{"formula": "In (single atom) / free-standing pristine 1L 1T-PtSe₂", "case": "at its energetically most favourable site", "xc": "r²SCAN+rVV10", "atom–sheet distance, measured from the sheet's mid-plane [Å]": 0.99, "Bader charge of In [e]": 1.12, "Hirshfeld atomic spin moment, In [Bohr magnetons]": 0.01, "total magnetization [Bohr magnetons]": 1, "nearest-neighbor In–Se distance [Å]": 2.56, "nearest-neighbor In–Pt distance [Å]": 2.58}
{"formula": "transition state in the aqueous cleavage of the Ga-O bond of [Ga(OH)3-OSi(OH)3]⁻ (a cluster model of a silicate of Ga) by acid hydrolysis with H3O⁺", "case": "3 further explicit waters, etchant at 1 mol/L, hydrolysis; at this point: Ga-O breaks", "xc": "ωB97M-V/SMD//B3LYP-D4", "Ga–O(leaving group) Wiberg bond index": 0.07, "partial charge on the central Ga from IAO population analysis [e]": 1.36, "IAO charge q(O) of the leaving atom [e]": -0.89}
{"formula": "model 2 of the SiO₂/Si(111) interface", "case": "Si dangling bond (backed by three Si, a centre of the Pb family) near the interface, 1.1 angstroms inside the silicon from interface 2", "xc": "HSE06 hybrid DFT", "remark": "one site in one model; this method failed its lab check", "vertical transition level relative to the Si valence band maximum, q = +1 → 0 [eV]": 0.39, "Franck-Condon shift in the final state of the +1 → 0 charge transition [eV]": 0.25, "vertical transition level relative to the Si valence band maximum, q = 0 → +1 [eV]": -0.18, "Franck-Condon shift in the final state of the 0 → +1 charge transition [eV]": 0.32, "configuration-coordinate difference ΔQ between the +1 and 0 charge states [amu^½ Å]": 2.3}
{"formula": "the (031) twin boundary in C54 TiSi2", "case": "with a the shortest axis and c the longest", "xc": "r2SCAN meta-GGA", "remark": "not checked against measurements", "grain boundary formation energy [J m-2]": 0.749, "interfacial excess volume per unit area [Å]": 0.03}